First-principles data

Calculations on a free-standing (001) film of 3 cation layers cut from α-PbO2-type (Pbcn) GeO2 (indexed on a 4.3 × 5.3 × 4.8 Å cell, bare) with LDA on r2SCAN+rVV10 geometries (remark: not checked against measurements) yield a ΔE_bulk of the parent crystal vs. rutile (P42/mnm) of 91.3 meV per cation.